Simulation summary

MgScAlTe4 in I-4; GGA-PBEsol; hole mass (harmonic mean over directions) 0.990 m_e; shear modulus (Hill average) 9.70 GPa; Young's modulus (Hill average) 25.69 GPa; elastic constant C11 35.46 GPa; elastic constant C12 23.66 GPa
Mo₂O₈W in P3̄m1, +3% equibiaxial strain in (001), other strain components zero; rev-vdW-DF2 (remark: doubtful); energy relative to the unstrained cell 15.15 meV/atom